Computed values

r2SCAN gives the (11-20) surface of Sc2SeS (R3m) (7.3 Å film) an E$_{vac}$ − E$_{F}$ of 3.25 eV. r2SCAN gives a (10-10)-oriented film of Hf$_{6}$AgSb$_{2}$ (about 13 Å thick, orientation given in the ordered crystal's axes, with zirconium in place of the outermost hafnium) an E$_{vac}$ − E$_{F}$ of 3.92 eV. HSE06 gives a (11-20)-oriented film of La$_{2}$PdCuO$_{6}$ (~8 Å thick, outermost O replaced by S) (remark: doubtful: a missing or small moment may come from starting with too little spin, or none) an E$_{vac}$ − E$_{F}$ of 6.68 eV. HSE06 predicts that the (10-11) facet of Mg$_{4}$YCu$_{2}$ (R-3m) (film thickness 4.1 Å) has an E$_{vac}$ − E$_{F}$ of 3.45 eV. PBEsol gives the (10-10) facet of La$_{3}$ZnIn$_{2}$ (P-3m1) (film thickness 4.7 Å) an E$_{vac}$ − E$_{F}$ of 2.97 eV. r2SCAN predicts that the (100) facet of Ir$_{3}$Ni$_{7}$ (C2/m) (film thickness 12.6 Å) has an E$_{vac}$ − E$_{F}$ of 4.68 eV. PBEsol gives a (10-10)-oriented film of MgIn$_{2}$As$_{2}$ (slab thickness of about 10 Å, surface indexed in the ordered cell) an E$_{vac}$ − E$_{F}$ of 4.81 eV. r2SCAN+D3(BJ) predicts that the (010) facet of BaAgF$_{6}$ (C2/m) (film thickness 3.8 Å) has an E$_{vac}$ − E$_{F}$ of 7.74 eV. r2SCAN predicts that the (101) surface of FeCu2Al4 (I4/mmm) (3.8 Å film) has an E$_{vac}$ − E$_{F}$ of 4.51 eV. r2SCAN+rVV10 predicts that the (100) facet of CrRu$_{2}$ (C2/m) (film thickness 4.6 Å) has an E$_{vac}$ − E$_{F}$ of 4.42 eV. r2SCAN+rVV10 gives the (110) surface of RuCoGa2 (Fm-3m) (10.3 Å film) an E$_{vac}$ − E$_{F}$ of 4.86 eV. mBEEF gives the (010) facet of PdCu$_{4}$ (C2/m) (film thickness 7.3 Å) an E$_{vac}$ − E$_{F}$ of 4.56 eV. r2SCAN gives a neutral Te antisite on the Br site (Te$_\text{Br}$) in a sheet of RhTeBr (simulation box of 36 atoms) (remark: doubtful) an E$_{vac}$ − E$_{F}$ of 5.65 eV. rev-vdW-DF2 predicts that a (100) film of PtSi (about 8 Å thick, with Al for the outermost Si) has an E$_{vac}$ − E$_{F}$ of 4.50 eV. TM predicts that the (010) facet of Ag$_{3}$SeF$_{2}$ (Immm) (film thickness 5.2 Å) (remark: doubtful) has an E$_{vac}$ − E$_{F}$ of 5.21 eV. LDA predicts that the (100) facet of Ta$_{2}$NbGa$_{2}$ (P4/mbm) (film thickness 6.8 Å) has an E$_{vac}$ − E$_{F}$ of 4.57 eV. PBEsol gives the (001) facet of PdGa (P2$_{1}$3) (film thickness 14.6 Å) an E$_{vac}$ − E$_{F}$ of 4.50 eV. PBEsol gives a (001)-oriented film of Zr$_{3}$NbBi (about 11 Å thick, orientation given in the ordered crystal's axes, with tin in place of the outermost bismuth) an E$_{vac}$ − E$_{F}$ of 4.40 eV. r2SCAN+SOC predicts that the (100) facet of Zn$_{2}$Ga$_{2}$Al$_{3}$ (C2/m) (film thickness 22.8 Å) has an E$_{vac}$ − E$_{F}$ of 4.31 eV. r2SCAN gives the (10-10) surface of Sc6ZnBi2 (P-62m) (13.5 Å film) an E$_{vac}$ − E$_{F}$ of 3.40 eV. r2SCAN+SOC gives the (101) facet of CuSn$_{4}$ (P4/nbm) (film thickness 8.6 Å) an E$_{vac}$ − E$_{F}$ of 4.12 eV. r2SCAN gives the (010) facet of MnSnSb$_{2}$O$_{8}$ (Cmmm) (film thickness 3.4 Å) (remark: not the ground state) an E$_{vac}$ − E$_{F}$ of 5.82 eV. r2SCAN gives the (11-20) facet of Nb$_{3}$VN$_{4}$ (P3m1) (film thickness 7.8 Å) an E$_{vac}$ − E$_{F}$ of 3.81 eV. r2SCAN predicts that the (11-20) facet of Hf$_{2}$ZrNbN$_{3}$ (R3m) (film thickness 6.3 Å) has an E$_{vac}$ − E$_{F}$ of 3.43 eV.